Within Boltzmann equation in r2SCAN+U, with Ba's mass set to 55.9, BaFe2O4 [Cmc2_1] (temperature: 300, grain: 50, mass of: Ba, mass: 55.9) (remark: without scattering by spins) is found to have a mean lattice thermal conductivity at 300 K by the Boltzmann equation in r2SCAN+U, with one element's mass changed of 2.50 W/(m K), a lattice thermal conductivity in its best direction at 300 K by the Boltzmann equation in r2SCAN+U, with one element's mass changed of 2.79 W/(m K), a lattice thermal conductivity in its worst direction at 300 K by the Boltzmann equation in r2SCAN+U, with one element's mass changed of 2.30 W/(m K), a ratio of the best direction's lattice thermal conductivity to the worst's at 300 K by the Boltzmann equation in r2SCAN+U, with one element's mass changed of 1.21, a mean lattice thermal conductivity with one isotope of each element at 300 K by the Boltzmann equation in r2SCAN+U, with one element's mass changed of 2.50 W/(m K) and a lattice thermal conductivity along a at 300 K by the Boltzmann equation in r2SCAN+U, with one element's mass changed of 2.30 W/(m K). MnGa2O4 [Fd-3m] (temperature: 300, mass of: Ga, mass: 52.0) was studied in Boltzmann equation in r2SCAN+U, with Ga's mass set to 52 (remark: without scattering by spins), where its mean lattice thermal conductivity at 300 K by the Boltzmann equation in r2SCAN+U, with one element's mass changed equals 15.86 W/(m K), its lattice thermal conductivity in its best direction at 300 K by the Boltzmann equation in r2SCAN+U, with one element's mass changed equals 15.86 W/(m K), its lattice thermal conductivity in its worst direction at 300 K by the Boltzmann equation in r2SCAN+U, with one element's mass changed equals 15.86 W/(m K), its ratio of the best direction's lattice thermal conductivity to the worst's at 300 K by the Boltzmann equation in r2SCAN+U, with one element's mass changed equals 1.00, its mean lattice thermal conductivity with one isotope of each element at 300 K by the Boltzmann equation in r2SCAN+U, with one element's mass changed equals 15.92 W/(m K) and its lattice thermal conductivity along a at 300 K by the Boltzmann equation in r2SCAN+U, with one element's mass changed equals 15.86 W/(m K).